Simulation summary

At the PBE+D3(BJ) level, 4H-GaSe (-1.2% biaxial strain parallel to (0001)) shows a strain along the (0001) plane normal of 0.669 %.